Simulation summary

When LaNiBi2 [P4/nmm] (on the lattice of LaNiSb2) is calculated with MS2, the density of states within about 0.2 eV of the Fermi energy is 0.626 states/eV per atom. When Sc<sub>4</sub>O (scandium oxide) [Cmce] (sheared by +3.6% between the [001] and [010] axes) is calculated with LDA, the density of states within about 0.2 eV of the Fermi energy is 1.658 states/eV per atom. We ran PBEsol on InB<sub>2</sub>Sb<sub>3</sub> [Imm2] and found that its density of states within about 0.2 eV of the Fermi energy is 0.129 states/eV per atom. When Pt<sub>2</sub>B (platinum boride) [Pnnm] is calculated with HSE06, the density of states within about 0.2 eV of the Fermi energy is 0.166 states/eV per atom. We ran mTASK on W<sub>2</sub>CoAg intermetallic [Pmm2] (at 2 GPa) and found that its density of states within about 0.2 eV of the Fermi energy is 0.718 states/eV per atom and its Fermi-surface average of v<sub>F</sub> is 3.596 10⁵ m/s. We ran r2SCAN on zirconium monosulfide (ZrS) [P6<sub>3</sub>/mmc] and found that its density of states within about 0.2 eV of the Fermi energy is 0.384 states/eV per atom, its Fermi-surface average of v<sub>F</sub> is 4.033 10⁵ m/s and its ΔE relative to P4/nmm is -89.86 meV per atom. We ran OFR2 on Sr2IrO4 [I4/mmm] and found that its density of states within about 0.2 eV of the Fermi energy is 0.528 states/eV per atom. When La4BiTe3 [Cmmm] is calculated with MN15-L, the density of states within about 0.2 eV of the Fermi energy is 0.536 states/eV per atom. We ran PBEsol on B2 MnNi and found that its density of states within about 0.2 eV of the Fermi energy is 0.780 states/eV per atom, its Fermi-surface average of v<sub>F</sub> is 3.284 10⁵ m/s, its DOS spin polarization near E<sub>F</sub> is -65.18 %, its largest atomic spin magnetic moment is 3.419 μB, its MAE (positive for easy axis) is 0.000 meV per atom and its E<sub>MCA</sub>/V (easy axis positive) is 0.000 MJ/m³. We ran HSE06 on Lu4FeMg3 [P4/mmm] (on the lattice of Lu4FeZn3) and found that its density of states within about 0.2 eV of the Fermi energy is 0.539 states/eV per atom. When NbV<sub>2</sub>Sb (niobium vanadium antimonide) [Ama2] is calculated with HSE06, the density of states within about 0.2 eV of the Fermi energy is 0.272 states/eV per atom. When NbMnIn intermetallic [P6<sub>3</sub>/mmc] is calculated with HISS, the density of states within about 0.2 eV of the Fermi energy is 0.362 states/eV per atom and the largest atomic spin magnetic moment is 4.123 μB.